{"compound": "VTiI₆(112̄0) surface", "space_group": "P3̄1m", "method": "r2SCAN", "surface energy σ [J m⁻²]": 0.04}
{"compound": "Ir₂CaO₆(101̄1) surface", "space_group": "P3̄1m", "method": "r2SCAN", "surface energy σ [J m⁻²]": 1.06}
{"compound": "CuKSe(112̄2) surface", "space_group": "P6₃/mmc", "method": "r2SCAN", "surface energy σ [J m⁻²]": 0.39}
{"compound": "Cu16InB15Se32", "space_group": "I-4", "system": "(101) surface", "method": "r2SCAN", "surface energy σ [J m⁻²]": 0.42}
{"compound": "AlLaSr(101̄2) surface", "space_group": "P6₃/mmc", "method": "r2SCAN", "surface energy σ [J m⁻²]": 0.72}
{"compound": "V₅Se₄(110) surface", "space_group": "I4/m", "method": "PBEsol", "surface energy σ [J m⁻²]": 0.73}
{"compound": "HfGeTe3", "space_group": "Pnma", "system": "(001) surface", "method": "r2SCAN+rVV10", "surface energy σ [J m⁻²]": 0.16}
{"compound": "Be₁₇Nb₂(011̄2) surface", "space_group": "R3̄m", "method": "r2SCAN", "surface energy σ [J m⁻²]": 2.80}
{"compound": "HgXe₇I₈F₅₆(110) surface", "space_group": "C2/m", "method": "r2SCAN+rVV10", "surface energy σ [J m⁻²]": 0.19}
{"compound": "tricalcium aluminate(011̄2) surface", "space_group": "R3̄m", "method": "r2SCAN", "remark": "perhaps lowered by a distortion", "surface energy σ [J m⁻²]": 1.10}
{"compound": "AlMg₂AgS₄(110) surface", "space_group": "Pmn2₁", "method": "r2SCAN+rVV10", "surface energy σ [J m⁻²]": 0.60}
{"compound": "Nb₃N(021) surface", "space_group": "Pnma", "method": "LDA", "surface energy σ [J m⁻²]": 2.93}
{"compound": "Li₂BaMgP₂O₈(0001) surface", "space_group": "P3̄", "method": "r2SCAN", "remark": "may be polar", "surface energy σ [J m⁻²]": 2.27}
{"compound": "Zr₅Te(201) surface", "space_group": "C2/m", "method": "r2SCAN", "surface energy σ [J m⁻²]": 1.29}
{"compound": "In₃₂BP₃₁(311) surface", "space_group": "P4̄3m", "method": "r2SCAN", "surface energy σ [J m⁻²]": 0.87}
{"compound": "Mo₃S₄(101̄1) surface", "space_group": "R3̄", "method": "r2SCAN", "surface energy σ [J m⁻²]": 0.44}